PBEsol run on ordered Zr0.5Ti0.5Si2(010) surface [Amm2, #38], 3.6 Å film finished: density of states within about 0.2 eV of the Fermi energy = 0.995 states/eV per atom